Computed values

CCSD(T)//ωB97X-D3(BJ) run on reaction GaH3(C2H4)(g) → GaH3(g) + C2H4(g) (remark: not checked against measurements) finished: bond dissociation energy D_0 = 0.32 eV
r2SCAN+rVV10 run on Yb in place of Al at the 180° domain wall on (10-10) in wurtzite AlN, the zigzag inversion boundary IDB*, charge 0, one defect per 185 Å² of wall finished: shortest Yb bond length at the most stable site at the domain wall = 2.12 Å, Bader atomic charge of Yb in the minimum-energy configuration at the domain wall = 1.92 e, distance from Yb to its nearest bonded neighbour in the preferred domain = 2.12 Å, Bader charge of Yb in its preferred domain = 1.91 e
ωB97X-D3(BJ) run on gaseous RhCp(CO)(NMe3)⁻, doublet, anion of: carbonyl(cyclopentadienyl)(trimethylamine)rhodium finished: net atomic charge of rhodium in the Hirshfeld scheme = 0.08 e, Hirshfeld charge of the cyclopentadienyl ligand = -0.65 e, charge on the carbonyl ligand from Hirshfeld population analysis = -0.42 e, Hirshfeld charge on the trimethylamine ligand = -0.01 e, Rh Hirshfeld spin population = 0.80, Hirshfeld spin on Cp = 0.11
optB88-vdW//r2SCAN+rVV10 run on amorphous SiO2 with 4.1×10¹⁴ OH/cm², reaction [C2HN3]H* + RuO4 → [C2HN3]ORuO2(OH)* at a full inhibitor layer of 1,2,4-triazole (bound by triazole + OH* → C2H2N3* + H2O; 3.4 per nm²), 1.45 nm² supercell (remark: not checked against measurements; one patch of a glass that a learned potential made; the slab has a lower form) finished: transition-state energy relative to the separated reactants = 0.59 eV, activation barrier relative to the adsorbed state = 1.13 eV, reaction energy with the products still adsorbed, referenced to the separated reactants = -1.36 eV
optB88-vdW//rev-vdW-DF2 run on the reaction Rh(CH2CHCH2)3* + H* → Rh(CH2CHCH2)2* + CH3CHCH2* on Rh(111) (remark: the same calculation in rev-vdW-DF2 missed its lab check; only an estimate, as no saddle converged) finished: E_a relative to separately adsorbed reactants = 0.47 eV
r2SCAN+rVV10 run on amorphous Ta2O5, one H2O molecule, at one cell's lowest site, centred 1.84 Å from the nearest atom of the undisturbed glass, closest contact H to O 1.55 Å, at rest (remark: a learned potential made the glass; bonds of the glass change; for the intact gas, which may also react with the glass) finished: harmonic wavenumber ν̃ of the 7th highest guest mode in a rigid glass matrix = 410 cm⁻¹, harmonic wavenumber ν̃ of the 8th highest guest mode in a rigid glass matrix = 360 cm⁻¹, harmonic wavenumber ν̃ of the 9th highest guest mode in a rigid glass matrix = 220 cm⁻¹
PBEsol on rescaled r2SCAN geometries run on CoSi (P213), free-standing 1.1 nm thick (100) film, 20 atomic layers, both faces Co/Si-terminated and cut 0.87 Å above the next Co/Si layer, with 5.2 O atoms/nm² adsorbed in an ordered layer on the top face (remark: this method missed its lab check on elements' work functions) finished: electron work function W, mean of the top and bottom sides = 4.96 eV
r2SCAN+rVV10 run on a free-standing (001) film of 4 cation layers cut from antipolar orthorhombic (Pbca) ZrO2, indexed on a 10.1 × 5.3 × 5.1 Å cell, bare (remark: not checked against measurements; it may have no barrier to the lower form; only metastable) finished: ECN of cation layer 1 from each surface, averaged over the two sides = 4.9, ECN of cation layer 2 from each surface, averaged over the two sides = 6.7
DFT-r2SCAN run on a-InGaZnO (In:Ga:Zn = 1:2:1), Ga atom (bonded to 4 O; 3.38 Å from the defect) at an O vacancy holding two H (charge 0; as two H on metals; the missing O was bonded to 1 In, 2 Ga and 1 Zn; nearest metals Ga at 1.8 Å, Ga at 2.1 Å, In at 2.1 Å, Zn at 2.6 Å and Zn at 3.6 Å) (remark: not checked against measurements; a learned potential made the glass; with the core hole its sign may differ) finished: Ga 1s binding energy shift without final-state effects, relative to the Ga average in the defect-free film = -0.10 eV, initial-state Ga 1s core-level binding energy shift relative to the same atom in the defect-free structure = 0.06 eV
r2SCAN+rVV10 run on magnesium and tungsten co-doped tetragonal-phase ZrO2 (P42/nmc), at 3.12% and 3.12% of cation sites, respectively, unstressed, disorder represented by a single Zr30MgWO64 quasirandom cell (remark: not checked against measurements) finished: Hill average of the bulk modulus, K_H = 178 GPa, polycrystalline shear modulus in the Hill approximation = 64 GPa
DFT-PBEsol run on Y/F co-substituted rutile TiO2 (2 Ti-site Y and 2 O-site F per 8 f.u.), energetically most favorable arrangement found, no external stress, P1 space group, axes of the rutile parent cell with a ≤ b, single-domain fixed-cell response at 0 K (remark: the same calculation in r2SCAN+rVV10 missed its lab check; the rutile cell is partly reconstructed; undoped rutile TiO2 comes out much too soft) finished: minimum principal static relative permittivity = 11.9, intermediate principal value of the static permittivity tensor = 39.7, largest principal zero-frequency dielectric constant = 42.5
ωB97M-V//ωB97X-D3(BJ) run on gaseous InMe2(O2CH), name: (formato)dimethylindium (remark: not checked against measurements) finished: IP_vert = 9.90 eV, IP_ad = 8.87 eV, AEA (anion rearranges) = 0.34 eV, vertical detachment energy of the rearranged negative ion = 1.84 eV